First-principles data

MoPt/a-HfO$_2$ gate stack
functional: DFT-r2SCAN
remark: a learned potential made the glass; this method failed a lab check: effective work function on HfO₂
effective work function: 4.25 eV

Ni$_3$Bi/a-HfO$_2$ gate stack
functional: DFT-r2SCAN
remark: a learned potential made the glass; this method failed a lab check: effective work function on HfO₂
effective work function: 4.17 eV

Sc$_3$Al/a-HfO$_2$ gate stack
functional: DFT-r2SCAN
remark: a learned potential made the glass; this method failed a lab check: effective work function on HfO₂
effective work function: 3.37 eV

VZn/a-SiO$_2$ gate stack
functional: DFT-r2SCAN
remark: a learned potential made the glass
effective work function: 3.93 eV
electrode work function (WF) after interface cleavage: 4.13 eV
unrelaxed interfacial separation energy per unit area: 0.350 J/m²

Au$_3$Tc/a-ZrO$_2$ gate stack
functional: DFT-r2SCAN
remark: a learned potential made the glass; this method failed a lab check: effective work function on HfO₂
effective work function: 4.70 eV

Hf3Rh on amorphous SiO2
functional: DFT-r2SCAN
remark: a learned potential made the glass
effective work function: 3.70 eV
electrode work function (WF) after interface cleavage: 3.43 eV
unrelaxed interfacial separation energy per unit area: 2.91 J/m²

Tc$_3$Ti/a-HfO$_2$ gate stack
functional: DFT-r2SCAN
remark: a learned potential made the glass; this method failed a lab check: effective work function on HfO₂
effective work function: 3.99 eV

W$_3$Zr/a-HfO$_2$ gate stack
functional: DFT-r2SCAN
remark: a learned potential made the glass; this method failed a lab check: effective work function on HfO₂
effective work function: 3.70 eV

HfSc/a-HfO$_2$ gate stack
functional: DFT-r2SCAN
remark: a learned potential made the glass; this method failed a lab check: effective work function on HfO₂
effective work function: 3.38 eV

MgSi/a-Al$_2$O$_3$ gate stack
functional: DFT-r2SCAN
remark: a learned potential made the glass; this method failed a lab check: effective work function on HfO₂
effective work function: 3.37 eV

Mo$_3$Sc/a-HfSiO$_4$ gate stack
functional: DFT-r2SCAN
remark: a learned potential made the glass; this method failed a lab check: effective work function on HfO₂
effective work function: 3.80 eV

Co$_3$Hf/a-Al$_2$O$_3$ gate stack
functional: DFT-r2SCAN
remark: a learned potential made the glass; this method failed a lab check: effective work function on HfO₂
effective work function: 3.97 eV

ReZr/a-HfO$_2$ gate stack
functional: DFT-r2SCAN
remark: a learned potential made the glass; this method failed a lab check: effective work function on HfO₂
effective work function: 3.55 eV

Tc/a-HfSiO$_4$ gate stack
functional: DFT-r2SCAN
remark: a learned potential made the glass; this method failed a lab check: effective work function on HfO₂
effective work function: 4.26 eV

PtW/a-SiO$_2$ gate stack
functional: DFT-r2SCAN
remark: a learned potential made the glass
effective work function: 4.70 eV
electrode work function (WF) after interface cleavage: 4.85 eV
unrelaxed interfacial separation energy per unit area: 0.647 J/m²

Ta$_3$Ni/a-ZrO$_2$ gate stack
functional: DFT-r2SCAN
remark: a learned potential made the glass; this method failed a lab check: effective work function on HfO₂
effective work function: 3.91 eV

Os/a-HfSiO$_4$ gate stack
functional: DFT-r2SCAN
remark: a learned potential made the glass; this method failed a lab check: effective work function on HfO₂
effective work function: 4.66 eV

Mg$_3$Ti/a-Al$_2$O$_3$ gate stack
functional: DFT-r2SCAN
remark: a learned potential made the glass; this method failed a lab check: effective work function on HfO₂
effective work function: 3.36 eV

Tc3Ru on amorphous Al2O3
functional: DFT-r2SCAN
remark: a learned potential made the glass; this method failed a lab check: effective work function on HfO₂
effective work function: 4.10 eV

MoTa on amorphous Al2O3
functional: DFT-r2SCAN
remark: a learned potential made the glass; this method failed a lab check: effective work function on HfO₂
effective work function: 3.90 eV

RuSi$_3$/a-HfSiO$_4$ gate stack
functional: DFT-r2SCAN
remark: a learned potential made the glass; this method failed a lab check: effective work function on HfO₂
effective work function: 4.43 eV

CoGa on amorphous ZrO2
functional: DFT-r2SCAN
remark: a learned potential made the glass; this method failed a lab check: effective work function on HfO₂
effective work function: 3.98 eV

Mg/a-ZrO$_2$ gate stack
functional: DFT-r2SCAN
remark: a learned potential made the glass; this method failed a lab check: effective work function on HfO₂
effective work function: 3.50 eV

Hf$_3$Ca/a-SiO$_2$ gate stack
functional: DFT-r2SCAN
remark: a learned potential made the glass
effective work function: 3.02 eV
electrode work function (WF) after interface cleavage: 2.66 eV
unrelaxed interfacial separation energy per unit area: 2.81 J/m²

Pb$_3$Os/a-Al$_2$O$_3$ gate stack
functional: DFT-r2SCAN
remark: a learned potential made the glass; this method failed a lab check: effective work function on HfO₂
effective work function: 4.19 eV

Ti/a-ZrO$_2$ gate stack
functional: DFT-r2SCAN
remark: a learned potential made the glass; this method failed a lab check: effective work function on HfO₂
effective work function: 3.74 eV

Au3Ir on amorphous Al2O3
functional: DFT-r2SCAN
remark: a learned potential made the glass; this method failed a lab check: effective work function on HfO₂
effective work function: 5.08 eV

MoW on amorphous HfSiO4
functional: DFT-r2SCAN
remark: a learned potential made the glass; this method failed a lab check: effective work function on HfO₂
effective work function: 4.29 eV

Ni$_3$Au/a-ZrO$_2$ gate stack
functional: DFT-r2SCAN
remark: a learned potential made the glass; this method failed a lab check: effective work function on HfO₂
effective work function: 4.46 eV

Ag3Pt on amorphous SiO2
functional: DFT-r2SCAN
remark: a learned potential made the glass
effective work function: 3.99 eV
electrode work function (WF) after interface cleavage: 4.22 eV
unrelaxed interfacial separation energy per unit area: 0.189 J/m²

W$_3$In/a-SiO$_2$ gate stack
functional: DFT-r2SCAN
remark: a learned potential made the glass
effective work function: 4.10 eV
electrode work function (WF) after interface cleavage: 4.28 eV
unrelaxed interfacial separation energy per unit area: 0.264 J/m²

Hf$_3$Tl/a-SiO$_2$ gate stack
functional: DFT-r2SCAN
remark: a learned potential made the glass
effective work function: 3.90 eV
electrode work function (WF) after interface cleavage: 3.90 eV
unrelaxed interfacial separation energy per unit area: 1.39 J/m²